Within HSE, a (112̄0)-oriented film of Ge₃C (about 7 Å thick ({110} on the underlying cubic axes), with Sn for the outermost Ge) is found to have an electron work function of 4.28 eV.

Ga2ScAlO6 (space group R3) was studied in MACE-MPA-0 (machine-learned potential), where its polycrystalline transverse sound velocity equals 4.113 km s⁻¹ and its Debye temperature from elastic wave velocities equals 632.2 K.

The (110) surface of HfCoNiGa (space group F-43m) (8.5 Å film) was studied in r²SCAN, where its surface energy γ equals 2.07 J m-2.

Within DFT-LDA, a neutral nickel-on-arsenic antisite defect (site 2 of 3) in tetragonal Ca₂Pd₃NiAs₄ (space group P4̄m2, No. 115) (30-atom cell) is found to have an electronic density of states near the Fermi level (within about 0.4 eV) of 0.562 states/eV per atom.

Within MACE-MPA-0 (machine-learned potential), trigonal HfTiNbN₃ (space group P3m1, No. 156) is found to have a bulk modulus B of 270 GPa.

Within HSE, a neutral carbon monovacancy (site 2 of 2) in hexagonal Ti₆TaAlC₄ (space group P6̄m2, No. 187) (48-atom cell) is found to have an electronic density of states near the Fermi level (within about 0.4 eV) of 0.384 states/eV per atom.

rhombohedral SrCa₂Mg₂Ga₂(112̄0) surface (space group R3̄m, No. 166) (12.1 Å film) was studied in BEEF-vdW, where its electron work function equals 3.49 eV.

Within HSE, zirconium on the scandium site in hexagonal scandium monotelluride (space group P6₃/mmc, No. 194) (1 in 16) (remark: doubtful) is found to have a substitution energy of 0.77 eV.

MgZn2F6 (space group P-31m) was studied in HSEsol, where its calculated Eg (direct) equals 7.120 eV.

cubic Nb₂CrMn(110) surface (space group Fm3̄m, No. 225) (4.3 Å film) was studied in PET-OMat-S (machine-learned potential), where its surface energy γ equals 2.24 J m-2.

Within WC, bismuth on the germanium site in tetragonal ordered Y₂Si₀.₅Ge₀.₅S (space group I4̄m2, No. 119) (1 in 4) is found to have an electronic density of states near the Fermi level (within about 0.4 eV) of 0.211 states/eV per atom.

Within DFT-LDA, monoclinic Cu₂CdSiSSe₃ (space group Cm, No. 8) is found to have a calculated widest DOS gap near the Fermi level EF of 0.404 eV and a calculated E_gap (HOMO-LUMO) of 0.404 eV.

Indium on the zinc site in monoclinic ZnAl₃ (space group C2/m, No. 12) (1 in 9) was studied in HSE, where its electronic density of states near the Fermi level (within about 0.4 eV) equals 0.332 states/eV per atom.

Within r²SCAN, TiPtO4 (space group I41md) is found to have a heat of formation of -1.96 eV atom⁻¹.

Within HLE17, tetragonal ordered Ga₀.₆Al₀.₄As₀.₄Sb₀.₆(100) surface (space group I4̄m2, No. 119) (4.2 Å film) (remark: doubtful: the cells may differ in a second way, such as a distortion that only some of them made, so their differences needn't come from the stated change) is found to have an EA of 4.77 eV.

The (010) surface of FeN2 (space group Pnnm) (11.4 Å film) was studied in GGA-PBEsol, where its calculated band-gap energy equals 0.00 eV.

The (111) surface of IrRh3 (space group Pm-3m) (4.4 Å film) was studied in r²SCAN, where its calculated band-gap energy equals 0.00 eV.

Within HSE12s, cubic CaSnF₆(001) surface (space group Fm3̄m, No. 225) (4.2 Å film) is found to have an EA of 2.89 eV.

Within rVV10, orthorhombic ZnSbI (space group Cmcm, No. 63) is found to have a bulk modulus B of 23 GPa.

Within OFR2, orthorhombic selenium (space group Cmcm, No. 63) is found to have an electronic density of states near the Fermi level (within about 0.2 eV) of 0.278 states/eV per atom.

orthorhombic Cs₂GeP₂ (space group Ibam, No. 72) was studied in HISS, where its calculated widest DOS gap near the Fermi level EF equals 2.198 eV and its calculated E_gap (HOMO-LUMO) equals 2.198 eV.

Within HISS, the (010) surface of Ag2SnSe2Te (space group Cmc21) (11.3 Å film) is found to have an EA of 4.31 eV.

hexagonal MoVSe₂Te₂ (space group P6̄m2, No. 187) was studied in r2SCAN+D3(BJ), where its a-axis lattice constant equals 3.449 Å and its c-axis lattice parameter equals 13.29 Å.

Within RS-DDH, arsenic on the phosphorus site in rhombohedral Rb₂K₂HgP₂ (space group R3̄m, No. 166) (1 in 8) is found to have a calculated widest DOS gap near the Fermi level EF of 1.996 eV and a calculated E_gap (HOMO-LUMO) of 1.996 eV.

Within GGA-PBEsol, cadmium on the zinc site (next to 1 Rh, 9 Ti and 4 Zn) in tetragonal Ti₃RhZn₂ (space group P4mm, No. 99) (1 in 8) is found to have an electronic density of states near the Fermi level (within about 0.4 eV) of 0.805 states/eV per atom.

Mn2FeCo (space group I4/mmm) was studied in GGA-PBEsol (remark: doubtful), where its volume equals 10.2 Å3/atom.

Within GGA-PBEsol, In3Ga2As2Sb3 (space group C2) is found to have a heat of formation of -0.14 eV atom⁻¹.

A neutral hydrogen interstitial defect in triclinic SrPtAu₁₁ (space group P1̄, No. 2) (26-atom cell) was studied in r²SCAN, where its max. displacement of host atoms equals 0.401 Å.

trigonal Co₂AlGe₂(0001) surface (space group P3̄m1, No. 164) (9.4 Å film) was studied in r²SCAN, where its ⟨dNN⟩ equals 2.367 Å, its film thickness (nucleus to nucleus) equals 7.887 Å and its separation of the closest pair of atoms equals 2.349 Å.

Within GGA-PBEsol, monoclinic Mn₂Fe₃(100) surface (space group C2/m, No. 12) (17.2 Å film) is found to have a net magnetic moment μ of 1.79 μ_B/atom.

Within r²SCAN, an ultrathin sheet of Cr₂PdTe₆ is found to have an a-axis lattice constant of 6.459 Å and a thickness t measured between outermost atomic centres of 3.286 Å.

Within r²SCAN, tetragonal Pb₄CdS₃Se₂ (space group I4mm, No. 107) is found to have a conduction-band effective mass of 0.21 m_0.